Crystal & Symmetry & Case & Theory & Average nearest-neighbor distance ⟨d$_{NN}$⟩ [Å] & Geometric slab thickness excluding atomic radii [Å] & Minimum interatomic distance [Å] \\
\hline
SrSnS2 & P21/m & (010) surface, 4.1 Å film & PBEsol & 2.699 & 2.026 & 2.660 \\